First-principles data

Calculations on triclinic In₂SnSi₃O₁₁ (P1, triclinic) with rev-vdW-DF2 yield a formation energy of -2.2 eV per atom.
With PET-OMat-S (machine-learned potential), we obtain for tetragonal Cu₃SiTe₄ (I4̄2m, tetragonal) a lowest optical phonon at the zone centre (negative if imaginary) of 50.76 cm⁻¹.
With rev-vdW-DF2, we obtain for tetragonal BaNiPdP₄ (barium nickel palladium phosphide) (I4̄m2, tetragonal) (-1.5% [100] uniaxial strain, lateral dimensions fixed) a density of states within about 0.2 eV of the Fermi level of 0.359 states/eV per atom.
Calculations on tetragonal BeAg₂GeS₄ (I4̄2m, tetragonal) with vdW-DF3-opt2 yield an electron effective mass of 0.17 electron masses.
With r²SCAN+rVV10, we obtain for monoclinic MoVPt₂S₈ (molybdenum vanadium platinum sulfide) (P2, monoclinic) a mean distance from the S site to its 3 nearest neighbours of 2.406 Å.
With DFT (PBEsol), we obtain for trigonal ordered Sc₀.₅Ga₀.₅N (P3m1, trigonal) (at 1.5 GPa) a volume of 13 Å³ per atom.
Calculations on triclinic Cd₅S₂Se₂Te (P1̄, triclinic) with DFT (PBEsol) yield a density of states within about 0.4 eV of the Fermi level of 0.185 states/eV per atom.
Calculations on trigonal CdZn₅Se₄Te₂ (P31m, trigonal) with r2SCAN meta-GGA yield a formation energy of -0.7 eV per atom.
Calculations on orthorhombic Ag₂GeS₂Te (Imm2, orthorhombic) with PBE0-1/3 yield a computed smallest direct gap of 2.238 eV.
Calculations on hexagonal EuPd₅ intermetallic (P6/mmm, hexagonal) with PET-OMat-S (machine-learned potential) yield a bulk modulus of 116 GPa.
With B1WC, we obtain for orthorhombic Na₂PbI₄ (sodium lead iodide) (Imma, orthorhombic) (ordered Imma structure with 62% unlike-atom pairs) a computed band gap of 2.1 eV.
With WC, we obtain for cubic HfZr₃Co₄Pt₄In₄ (P4̄3m, cubic) (two-up, two-down spin sequence) a magnetic moment of 0.0 μB per atom.
Calculations on tetragonal CrCu₂ZnN (chromium copper zinc nitride) (P4/mmm, tetragonal) with HSE06 hybrid DFT yield a magnetic moment of 0.6 μB per atom.
Calculations on La3Cu2O7 (I4/mmm) with CHGNet 0.3.0 (machine-learned potential) (remark: without LO-TO splitting) yield a highest zone-center phonon of 583 cm⁻¹.
Calculations on Co4Al2Si3Ge (Cm) (at 15 GPa) with DFT (PBEsol) yield a volume of 11 Å³ per atom.
Calculations on monoclinic In₈Bi₂AsP₃ (Pm, monoclinic) with DFT-LDA yield a formation energy of 0.0 eV per atom.
Calculations on PbZrS3 (Pm-3m) with DFT-LDA yield a Poisson's ratio (Hill average) of 0.341, a longitudinal speed of sound in a polycrystal of 4.849 km/s, a transverse speed of sound in a polycrystal of 2.383 km/s and an elastic Debye temperature of 278.2 K.
With SevenNet-0+D3(BJ) (machine-learned potential), we obtain for orthorhombic Zn₂CdO₃ (zinc cadmium oxide) (Cmc2₁, orthorhombic) a lowest optical phonon at the zone centre (negative if imaginary) of 73.16 cm⁻¹.
With PET-MAD-S 1.6 (machine-learned potential), we obtain for InAl2 (P-3m1) a shear modulus (Hill average) of 11.20 GPa, a Young's modulus (Hill average) of 31.79 GPa, an elastic constant C11 of 84.81 GPa, an elastic constant C12 of 60.22 GPa, an elastic constant C13 of 52.60 GPa and an elastic constant C33 of 95.23 GPa.
Calculations on trigonal BaPdPO₆ (P312, trigonal) with SevenNet-0 (machine-learned potential) yield a formation energy of -1.6 eV per atom.
With PET-MAD-S 1.6 (machine-learned potential), we obtain for triclinic Rb₂GeBr₃Cl₂I (P1, triclinic) a formation energy of -1.4 eV per atom.
With DFT (PBEsol), we obtain for Cd3Zn4S5Se2 (R3m) (on the lattice of Mg3Zn4S5Se2) a hole mass (harmonic mean over directions) of 0.416 m_e.
Calculations on tetragonal MnCo₂Al₃ intermetallic (I4/mmm, tetragonal) with r2SCAN meta-GGA (remark: doubtful) yield a formation energy of -0.4 eV per atom.
With DFT-LDA, we obtain for cubic Co₃Ni intermetallic (Pm3̄m, cubic) (at 8 GPa) a magnetic moment of 1.4 μB per atom.